formula & symmetry & case & method & remark & result & expt. \\
\hline
15R-SiC & R3m & - & GFN1-xTB (tight binding) & - & mean electron effective mass 0.54 electron masses & electron mass 1 m_e (15R) \\
InSb & Cmcm & - & MS2 & - & density of states within about 0.4 eV of the Fermi level 0.411 states/eV per atom & - \\
MnCdTe2 & P-3m1 & - & PET-OMat-S (machine-learned potential) & - & bulk modulus 47 GPa & Cd0.5Mn0.5Te (alloy, zincblende, F-43m): bulk modulus 40 GPa (ultrasonic) \\
TiBi2S6 & Fdd2 & -1.5% biaxial strain in the (001) plane & LDA & - & volume 27 Å³ per atom & - \\
NaEuZn2 & P4/mmm & - & SevenNet-l3i5 (machine-learned potential) & not the ground state & bulk modulus 20 GPa & - \\
HfZrO4 & Pc & - & HSE06@PBE & - & calculated smallest direct gap 5.757 eV & - \\
MgW2 & Fd-3m & - & PBE & - & density of states within about 0.2 eV of the Fermi level 1.037 states/eV per atom; shear modulus (Hill average) 63.82 GPa; Young's modulus (Hill average) 169.7 GPa; elastic constant C11 227.0 GPa; elastic constant C12 134.8 GPa; elastic constant C44 79.37 GPa & - \\
GaVC2 & P3m1 & -1% biaxial strain in the (0001) plane & PET-OMAD-S (machine-learned potential) & - & energy relative to the unstrained cell 2.237 meV/atom; mean in-plane stress, positive in tension -3.019 GPa & - \\